First-principles data

Crystal & Space group & System & Theory & Remark & Result \\
\hline
ruthenium & - & (10$\bar{1}$0)-oriented slab, ca. 12 Å thick, outermost ruthenium exchanged for cobalt & DFT-PBE & - & average nearest-neighbor distance 2.596 Å; vertical height h between the lowest and highest atoms 9.732 Å; shortest interatomic distance between a substituted site and the remainder of the film 2.530 Å \\
NiPt & - & (110) film, about 12 Å thick ({100} on the underlying cubic axes), with Fe for the outermost Pt & DFT-PBE & - & average nearest-neighbor distance 2.545 Å; vertical height h between the lowest and highest atoms 9.284 Å; shortest interatomic distance between a substituted site and the remainder of the film 2.480 Å \\
CsCl-type cobalt aluminide & - & (110) slab, film 10.1 angstroms in thickness & DFT-PBE & - & average nearest-neighbor distance 2.445 Å; vertical distance between the film's topmost and bottommost nuclei 8.301 Å; minimum interatomic distance 2.405 Å \\
CoAg2Cu & Ama2 & (100) surface, 6.5 Å film & DFT-PBEsol & - & average nearest-neighbor distance 2.517 Å; vertical distance between the film's topmost and bottommost nuclei 4.678 Å; minimum interatomic distance 2.240 Å \\
ordered In$_{0.8}$Ga$_{0.2}$Sb & No. 44 & (100) slab, film 4.6 angstroms in thickness & DFT-PBEsol & - & average nearest-neighbor distance 2.720 Å; vertical distance between the film's topmost and bottommost nuclei 3.057 Å; minimum interatomic distance 2.605 Å \\
HfTi2Fe & P4/mmm & (110) surface, 8.4 Å film & DFT (LDA) & doubtful & average nearest-neighbor distance 2.493 Å; vertical distance between the film's topmost and bottommost nuclei 6.285 Å; minimum interatomic distance 2.337 Å \\
NbSi$_{2}$Ti & No. 71 & (100) slab, film 7.2 angstroms in thickness & DFT-PBE & - & average nearest-neighbor distance 2.575 Å; vertical distance between the film's topmost and bottommost nuclei 5.401 Å; minimum interatomic distance 2.537 Å \\
CNb$_{2}$O$_{2}$Se & No. 4 & (100) slab, film 10.9 angstroms in thickness & DFT-PBEsol & - & average nearest-neighbor distance 2.018 Å; vertical distance between the film's topmost and bottommost nuclei 13.05 Å; minimum interatomic distance 1.864 Å \\
CdAs & Pbca & (001) surface, 8.2 Å film & DFT-PBE & - & average nearest-neighbor distance 2.569 Å; vertical distance between the film's topmost and bottommost nuclei 5.955 Å; minimum interatomic distance 2.493 Å \\
SSe$_{3}$TeZn$_{5}$ & No. 44 & (010) slab, film 6.0 angstroms in thickness & DFT-PBEsol & - & average nearest-neighbor distance 2.386 Å; vertical distance between the film's topmost and bottommost nuclei 4.654 Å; minimum interatomic distance 2.276 Å \\
Co$_{2}$GeLa & No. 166 & (11$\bar{2}$0) slab, film 6.1 angstroms in thickness & DFT (LDA) & - & average nearest-neighbor distance 2.345 Å; vertical distance between the film's topmost and bottommost nuclei 4.375 Å; minimum interatomic distance 2.248 Å \\
AlGa$_{2}$Sb$_{3}$ & No. 44 & (010) slab, film 13.0 angstroms in thickness & DFT-PBEsol & - & average nearest-neighbor distance 2.640 Å; vertical distance between the film's topmost and bottommost nuclei 11.40 Å; minimum interatomic distance 2.624 Å \\
CdHgS2 & R3m & (11-20) surface, 4.2 Å film & DFT-PBE & - & average nearest-neighbor distance 2.481 Å; vertical distance between the film's topmost and bottommost nuclei 2.479 Å; minimum interatomic distance 2.480 Å \\
CoCu & No. 187 & (11$\bar{2}$0) slab, film 6.1 angstroms in thickness & DFT-PBEsol & - & average nearest-neighbor distance 2.359 Å; vertical distance between the film's topmost and bottommost nuclei 4.917 Å; minimum interatomic distance 2.287 Å \\
ordered CdSe$_{0.25}$Te$_{0.75}$ & No. 8 & (010) slab, film 6.9 angstroms in thickness & DFT-PBE & - & average nearest-neighbor distance 2.740 Å; vertical distance between the film's topmost and bottommost nuclei 5.064 Å; minimum interatomic distance 2.613 Å \\
germanium carbide & No. 194 & two-dimensional crystal, layer count 2 & rev-vdW-DF2 & - & average nearest-neighbor distance 1.865 Å; vertical height h between the lowest and highest atoms 3.631 Å; average interlayer distance d 3.608 Å \\
CoNiSi$_{4}$ & No. 129 & (100) slab, film 3.8 angstroms in thickness & DFT-PBEsol & - & average nearest-neighbor distance 2.283 Å; vertical distance between the film's topmost and bottommost nuclei 2.030 Å; minimum interatomic distance 2.263 Å \\
chromium dioxide & - & (001)-oriented slab, ca. 7 Å thick, outermost oxygen exchanged for selenium & DFT-PBEsol & - & average nearest-neighbor distance 1.909 Å; vertical height h between the lowest and highest atoms 8.046 Å; shortest interatomic distance between a substituted site and the remainder of the film 2.165 Å \\
NiRu & No. 123 & (110) slab, film 5.4 angstroms in thickness & DFT-PBEsol & - & average nearest-neighbor distance 2.502 Å; vertical distance between the film's topmost and bottommost nuclei 3.521 Å; minimum interatomic distance 2.489 Å \\
In5P2AsSb2 & Cm & (010) surface, 6.5 Å film & DFT (r2SCAN) & - & average nearest-neighbor distance 2.617 Å; vertical distance between the film's topmost and bottommost nuclei 5.132 Å; minimum interatomic distance 2.524 Å \\
CCrS & No. 31 & (100) slab, film 5.8 angstroms in thickness & DFT-PBEsol & doubtful & average nearest-neighbor distance 1.784 Å; vertical distance between the film's topmost and bottommost nuclei 5.014 Å; minimum interatomic distance 1.691 Å \\
Mg5S3Se2 & R3m & (11-20) surface, 6.2 Å film & DFT-PBE & - & average nearest-neighbor distance 2.432 Å; vertical distance between the film's topmost and bottommost nuclei 4.532 Å; minimum interatomic distance 2.373 Å \\
w-boron nitride & - & (10$\bar{1}$0) slab, film 4.4 angstroms in thickness & DFT-PBEsol & - & average nearest-neighbor distance 1.417 Å; vertical distance between the film's topmost and bottommost nuclei 3.914 Å; minimum interatomic distance 1.417 Å \\
ordered Cd$_{0.5}$Zn$_{0.5}$O & No. 156 & (11$\bar{2}$0) slab, film 10.1 angstroms in thickness & DFT-PBEsol & - & average nearest-neighbor distance 1.980 Å; vertical distance between the film's topmost and bottommost nuclei 8.876 Å; minimum interatomic distance 1.860 Å \\